Simulation summary

## bare monoclinic ZrO2(001) substrate, ordered monolayer of the phosphonic acid C4H11O3P (R-PO(OH)2 → RPO3H* + H*, R = butyl, H* on a surface anion), 1-molecule cell, 3.73 molecules/nm²
rev-vdW-DF2 results
remark: not checked against measurements; the surface may rebuild to a lower form
reaction energy per molecule (from the uncoated surface and the gas, negative if favourable): -3.48 eV
reaction energy per area (from the uncoated surface and the gas, negative if favourable): -13.0 eV/nm²

## pristine Cu(110), ordered monolayer of the amine C18H39N (R-NH2 → RNH2*, R = octadecyl), 1-molecule cell, 3.72 molecules/nm²
rev-vdW-DF2 results
remark: not checked against measurements; a thicker slab binds a little more weakly
reaction energy per molecule (from the uncoated surface and the gas, negative if favourable): -2.23 eV
reaction energy per area (from the uncoated surface and the gas, negative if favourable): -8.3 eV/nm²

## pristine Ta(110), ordered monolayer of the amine C6H7N (R-NH2 → RNH2*, R = phenyl), 2-molecule cell, 4.35 molecules/nm²
r²SCAN+rVV10 on rev-vdW-DF2 geometries results
remark: not checked against measurements; not every molecule is bonded to the surface; a ring has leant over, and binds through its carbons
reaction energy per molecule (from the uncoated surface and the gas, negative if favourable): -1.94 eV

## clean rutile SnO2(110) slab, ordered monolayer of the amine C10H6F17N (R-NH2 → RNH2*, R = 1H,1H,2H,2H-perfluorodecyl), 2-molecule cell, 3.11 molecules/nm²
rev-vdW-DF2 results
remark: not checked against measurements; sensitive to the slab's thickness
reaction energy per molecule (from the uncoated surface and the gas, negative if favourable): -2.38 eV
reaction energy per area (from the uncoated surface and the gas, negative if favourable): -7.4 eV/nm²

## hydroxylated monoclinic HfO2(001) surface carrying 7.6 bridging OH per nm², ordered monolayer of the silanetriol C10H7F17O3Si (O-H* + R-Si(OH)3 → O-Si(OH)2R* + H2O, R = 1H,1H,2H,2H-perfluorodecyl), 1-molecule cell, 3.79 molecules/nm²
BEEF-vdW on rev-vdW-DF2 geometries results
remark: not checked against measurements; the silanes aren't cross-linked
reaction energy per molecule (from the uncoated surface and the gas, negative if favourable): -1.45 eV

## adsorbate-free RuAl(110), ordered monolayer of the amine C18H39N (R-NH2 → RNH2*, R = octadecyl), 1-molecule cell, 3.99 molecules/nm²
r²SCAN+rVV10 on rev-vdW-DF2 geometries results
remark: not checked against measurements; r2SCAN+rVV10's magnetism here may be an artefact
reaction energy per molecule (from the uncoated surface and the gas, negative if favourable): -2.63 eV
work function of the uncoated surface: 4.81 eV

## uncoated wurtzite-phase ZnO (10-10), ordered monolayer of the thiol C11H25NS (R-SH → RS* + H*, R = 11-aminoundecyl, H* on a surface anion), 2-molecule cell, 3.98 molecules/nm²
r²SCAN+rVV10 on rev-vdW-DF2 geometries results
remark: not checked against measurements
reaction energy per molecule (from the uncoated surface and the gas, negative if favourable): -2.92 eV

## adsorbate-free AlN(10-10), ordered monolayer of the carboxylic acid C12H24O3 (R-COOH → RCOO* + H*, R = 11-hydroxyundecyl, H* on a surface anion), 2-molecule cell, 2.59 molecules/nm²
BEEF-vdW on rev-vdW-DF2 geometries results
remark: not checked against measurements
reaction energy per molecule (from the uncoated surface and the gas, negative if favourable): -5.04 eV

## pristine Ir(111), ordered monolayer of C6H6O (R-OH → RO* + ½ H2, R = phenyl), 2-molecule cell, 4.49 molecules/nm²
optB88-vdW on rev-vdW-DF2 geometries results
remark: not checked against measurements; a thicker slab probably binds a little more strongly
reaction energy per molecule (from the uncoated surface and the gas, negative if favourable): -0.45 eV

## bare WC(0001), ending in W, ordered monolayer of the carboxylic acid C9H18O2 (R-COOH → RCOO* + ½ H2, R = octyl), 2-molecule cell, 5.47 molecules/nm²
optB88-vdW on rev-vdW-DF2 geometries results
remark: not checked against measurements
reaction energy per molecule (from the uncoated surface and the gas, negative if favourable): -3.05 eV

## adsorbate-free GaN(10-10), ordered monolayer of the thiol C6HF5S (R-SH → RS* + H*, R = pentafluorophenyl, H* on a surface anion), 2-molecule cell, 4.06 molecules/nm²
BEEF-vdW on rev-vdW-DF2 geometries results
remark: not checked against measurements
reaction energy per molecule (from the uncoated surface and the gas, negative if favourable): -2.63 eV

## adsorbate-free MgO(100), ordered monolayer of the thiol C6H6S (R-SH → RS* + H*, R = phenyl, H* on a surface anion), 2-molecule cell, 3.25 molecules/nm²
BEEF-vdW on rev-vdW-DF2 geometries results
remark: not checked against measurements; protons moved, so the layer isn't quite the equation's product
reaction energy per molecule (from the uncoated surface and the gas, negative if favourable): -0.54 eV

## clean rutile TiO2(110) slab, ordered monolayer of the thiol C11H25NS (R-SH → RS* + H*, R = 11-aminoundecyl, H* on a surface anion), 2-molecule cell, 3.49 molecules/nm²
optB88-vdW on rev-vdW-DF2 geometries results
remark: not checked against measurements; sensitive to the slab's thickness; protons moved, so the layer isn't quite the equation's product
reaction energy per molecule (from the uncoated surface and the gas, negative if favourable): -2.25 eV

## pristine Pt(111), ordered monolayer of the phosphonic acid C6H6F9O3P (R-PO(OH)2 → RPO3H* + ½ H2, R = 1H,1H,2H,2H-perfluorohexyl), 1-molecule cell, 3.75 molecules/nm²
rev-vdW-DF2 results
remark: not checked against measurements
reaction energy per molecule (from the uncoated surface and the gas, negative if favourable): -1.20 eV
reaction energy per area (from the uncoated surface and the gas, negative if favourable): -4.5 eV/nm²
work function of the uncoated surface: 5.99 eV

## adsorbate-free RuO2(110), ordered monolayer of the phosphonic acid C6H7O3P (R-PO(OH)2 → RPO3H* + H*, R = phenyl, H* on a surface anion), 2-molecule cell, 3.4 molecules/nm²
optB88-vdW on rev-vdW-DF2 geometries results
remark: not checked against measurements; r2SCAN+rVV10's magnetism here may be an artefact; without spin, though the layer may be magnetic
reaction energy per molecule (from the uncoated surface and the gas, negative if favourable): -3.59 eV

## pristine Ag(111), ordered monolayer of the carboxylic acid C3H6O2 (R-COOH → RCOO* + ½ H2, R = ethyl), 2-molecule cell, 3.97 molecules/nm²
r²SCAN+rVV10 on rev-vdW-DF2 geometries results
remark: not checked against measurements
reaction energy per molecule (from the uncoated surface and the gas, negative if favourable): -0.61 eV
work function of the uncoated surface: 4.55 eV

## pristine Rh(111), ordered monolayer of the phosphonic acid C12H27O3P (R-PO(OH)2 → RPO3* + H2, R = dodecyl), 1-molecule cell, 3.22 molecules/nm²
BEEF-vdW on rev-vdW-DF2 geometries results
remark: not checked against measurements
reaction energy per molecule (from the uncoated surface and the gas, negative if favourable): -1.02 eV
work function of the uncoated surface: 5.37 eV

## adsorbate-free NiAl(110), ordered monolayer of the thiol C6H6S (R-SH → RS* + ½ H2, R = phenyl), 2-molecule cell, 3.46 molecules/nm²
BEEF-vdW on rev-vdW-DF2 geometries results
remark: not checked against measurements
reaction energy per molecule (from the uncoated surface and the gas, negative if favourable): -1.02 eV
work function of the uncoated surface: 4.91 eV

## bare tetragonal SrTiO3(001), SrO-ended, ordered monolayer of the carboxylic acid C19H38O2 (R-COOH → RCOO* + H*, R = octadecyl, H* on a surface anion), 3.3 molecules per nm², 1 per cell
r²SCAN+rVV10 on rev-vdW-DF2 geometries results
remark: not checked against measurements
reaction energy per molecule (from the uncoated surface and the gas, negative if favourable): -3.91 eV

## pristine Au(111), ordered monolayer of the sulfonic acid C12H26O3S (R-SO3H → RSO3* + ½ H2, R = dodecyl), 2-molecule cell, 3.92 molecules/nm²
r²SCAN+rVV10 on rev-vdW-DF2 geometries results
remark: not checked against measurements; without the herringbone reconstruction
reaction energy per molecule (from the uncoated surface and the gas, negative if favourable): -1.16 eV
work function of the uncoated surface: 5.30 eV

## adsorbate-free TiN(100), ordered monolayer of the carboxylic acid C19H38O2 (R-COOH → RCOO* + ½ H2, R = octadecyl), 2-molecule cell, 4.48 molecules/nm²
rev-vdW-DF2 results
remark: not checked against measurements
reaction energy per molecule (from the uncoated surface and the gas, negative if favourable): -3.78 eV
reaction energy per area (from the uncoated surface and the gas, negative if favourable): -16.9 eV/nm²
work function of the uncoated surface: 3.19 eV

## hexagonal 4H-SiC(0001) with one OH per top-layer Si, ordered monolayer of the aminosilane C12H29NSi (O-H* + R-SiMe2(NMe2) → O-SiMe2R* + HNMe2, R = octyl), 1-molecule cell, 2.44 molecules/nm²
r²SCAN+rVV10 on rev-vdW-DF2 geometries results
remark: not checked against measurements; on the hexagonally stacked one of this polytype's two terraces
reaction energy per molecule (from the uncoated surface and the gas, negative if favourable): -0.64 eV

## unpassivated (010) face of β-Ga2O3, ordered monolayer of the sulfonic acid C6H6O3S (R-SO3H → RSO3* + H*, R = phenyl, H* on a surface anion), 1-molecule cell, 1.46 molecules/nm²
optB88-vdW on rev-vdW-DF2 geometries results
remark: not checked against measurements; the uncoated surface has a lower, rebuilt form
reaction energy per molecule (from the uncoated surface and the gas, negative if favourable): -3.95 eV